The (100) surface of Zr4CuO2 (Cmcm) (ending in Zr4CuO2 over Zr4CuO2) was studied in r²SCAN, where its surface energy equals 1.86 J m⁻².

Within r²SCAN, the (110) surface of VRh (Cmmm) (ending in V over Rh) is found to have a surface energy of 2.43 J m⁻².

Within r²SCAN, the (01-15) surface plane of eitelite Na2Mg(CO3)2 (outermost layer O, subsurface O and O) is found to have an outward displacement of the outermost O atoms relative to the slab centre of -0.15 Å.

Al_Mg in ordered MgTe0.5Se0.5 (Cm) (site 2a at 0.23 0 0.74, in the growth that favours it most) was studied in r2SCAN+rVV10 with HSE06 band edges, where its formation energy (EF = Eg/2) equals -0.04 eV.

The (110) surface of Al8Ge (I4/mmm) (ending in Al2Ge over 3 Al) was studied in r²SCAN, where its work function φ equals 4.37 eV.

The (100) surface plane of TiPdGe (Pnma) (outermost layer Ti, subsurface Pd) was studied in r²SCAN, where its outward displacement of the outermost Ti atoms relative to the slab centre equals -0.45 Å.

Within r²SCAN, a single cobalt impurity atom in distrontium iridium tetroxide (Sr2IrO4) (I41/acd) (remark: it replaces Ir) is found to have a heat of solution ΔH_sol at the solubility limit of 0.09 eV and a misfit volume ΔV of -6.4 Å³ per solute atom.

Within r²SCAN, a substitutionally disordered alloy of Ta1.5Ti1.5Ge (I-4) is found to have an atomic volume of 16.9 Å³/atom.

Within HSE, the (101) surface plane of chalcopyrite MgSnAs2 (outermost layer a half layer of As, subsurface Mg, As and Sn, from the bulk band edges) is found to have an ionisation energy of 4.92 eV.

Within r2SCAN with HSE06 band edges, Sn_Sb in stephanite (Ag5SbS4) (in the growth that favours it most) (remark: further charges may be stable) is found to have a defect formation energy at the valence band maximum (q = +1) of 1.09 eV and a defect formation energy at the valence band maximum (q = -1) of 1.29 eV.

Within r²SCAN, the (001) surface of Al2GeS (I-42d) (ending in half a plane of Al over GeS) is found to have a surface energy of 0.98 J m⁻².

Within r2SCAN with HSE06 band edges, Li_Cd in AgCuCdSiSe4 (I-4) (in the growth that favours it most) is found to have a defect formation energy at the valence band maximum (q = 0) of 0.78 eV and a defect formation energy at the valence band maximum (q = -1) of 0.85 eV.

Within r²SCAN, the (11-20) surface plane of aluminium phosphate-31 (R-3) (outermost layer O, subsurface AlPO) is found to have an outward displacement of the outermost O atoms relative to the slab centre of -0.83 Å.

The (001) surface plane of SrAuIn (Pnma) (outermost layer Sr, subsurface Au) was studied in r²SCAN, where its outward displacement of the outermost Sr atoms relative to the slab centre equals 0.01 Å.

N_O in lithium peroxide (Li2O2) (P-62m) (site 2e at 0 0 0.31) was studied in r2SCAN with HSE06 band edges, where its number of unpaired electrons in the +1 charge state equals 0.00, its number of unpaired electrons in the 0 charge state equals 1 and its number of unpaired electrons in the -1 charge state equals 0.00.

V_Ga in AgZn2GaO4 (I-42m) (in equilibrium with the phases into which the crystal would decompose) was studied in r2SCAN with HSE06 band edges (remark: further charges may be stable), where its defect formation energy at the valence band maximum (q = +2) equals 2.64 eV, its defect formation energy at the valence band maximum (q = -1) equals 5.08 eV, its defect formation energy at the valence band maximum (q = -2) equals 6.90 eV and its defect formation energy at the valence band maximum (q = -3) equals 9.10 eV.

Within PBE0, the Y_Ca–H_i complex in alpha-calcium fluoride (remark: Y_Ca–H_i(+2) is lower with its parts further apart) is found to have a (2+/0) level relative to the valence band maximum of 5.78 eV.

Within r2SCAN with HSE06 band edges, F_O in 1:2 ordered perovskite barium magnesium tantalate (site 6i at 0.17 0.83 0.68) (remark: further charges may be stable) is found to have an emission FWHM at 300 K for hole capture in charge state 0 of 0.66 eV.

Within r2SCAN+rVV10, CaGe2P2 (R-3m) is found to have an E_exfol of 43.0 meV/Å², an exfoliation energy of 108 meV/atom, a monolayer ionization potential of 4.95 eV and a monolayer EA of 3.80 eV.

Within HSE, the (100) surface of AgCoPO4 (P-1) (ending in O over O and AgP, from the bulk band edges) is found to have an electron affinity χ of 3.92 eV.

Within r2SCAN+rVV10, the (001) surface plane of La6SbP2Se3 (C2/m) (outermost layer a half layer of Sb, subsurface La) is found to have a mean in-plane tensile surface stress of 1.0 N/m.

C14H16CdN2O6 (P21/c) was studied in r2SCAN+rVV10, where its E_exfol equals 20.4 meV/Å², its exfoliation energy equals 35 meV/atom, its exfoliation energy of the unrelaxed monolayer equals 31.2 meV/Å², its monolayer ionization potential equals 5.59 eV and its monolayer EA equals 1.85 eV.

Within r²SCAN, the (221) surface plane of Sc5Rh4Si10 (P4/mbm) (outermost layer 2 Si, subsurface Sc and, on the other side, outermost layer ScSi4, subsurface 3 Si) is found to have an average surface formation energy of 1.54 J m⁻² and an average isotropic surface stress (positive = tensile) of 1.1 N/m.

Within r2SCAN with HSE06 band edges, Al_Cd in CdAl4As4Se (R3m) (in the growth that favours it most) is found to have a defect formation energy at the valence band maximum (q = +1) of -1.05 eV, a defect formation energy at the valence band maximum (q = 0) of 1.14 eV and a defect formation energy at the valence band maximum (q = -1) of 3.48 eV.

Within r2SCAN+U, the (100) surface plane of SrV3O7 (Pnma) (outermost layer Sr, subsurface 2 O, O and 2 V) is found to have a calculated electronic band gap of the surface of 1.36 eV.

The (100) surface plane of Sr2PdIrO6 (C2/m) (outermost layer Sr, subsurface O) was studied in r²SCAN, where its outward displacement of the outermost Sr atoms relative to the slab centre equals -0.51 Å.

Within r2SCAN+U, YMn2O5 (Pbam) is found to have a magnetization M of 0.00 μB/atom.

Within r2SCAN with HSE06 band edges, V_Cs in CsSb(PO4)2 (P-3) (remark: further charges may be stable) is found to have an E_ZPL (electron capture, initial charge 0) of 3.47 eV, a reorganization energy for electron capture by the q = 0 defect of 1.34 eV, an average vibrational quantum for electron capture by a centre of charge 0 of 97 meV, a lower limit on the Huang–Rhys factor for electron capture by a center of charge 0 of 13.9, a classical CC-diagram barrier to nonradiative electron trapping by a defect of charge 0 of 0.84 eV and a PL peak position for radiative electron capture by the 0 charge state of 2.13 eV.

The (131) surface plane of Sr5CaTe6 (C2/m) (outermost layer Sr5CaTe6, subsurface Sr5CaTe6, from the bulk band edges) was studied in HSE, where its ionisation energy equals 4.87 eV.

Within HSE, Sc vacancy in Sr2ScGaS5 (Cmc21) is found to have a (−/3−) level relative to the valence band maximum of 1.67 eV and a (−/3−) level's depth below the conduction band minimum of 1.26 eV.

Within HSE, the (001) surface plane of Ba2TbNbO6 (I4/m) (outermost layer O, subsurface 2 Ba, from the bulk band edges) (remark: 4f levels left out) is found to have an ionisation energy of 4.83 eV.

Within r2SCAN+rVV10, the (131) surface of Pb6S5 (C2/m) (ending in Pb6S5 over Pb6S5) is found to have an outward displacement of the outermost Pb atoms relative to the slab centre of -0.20 Å.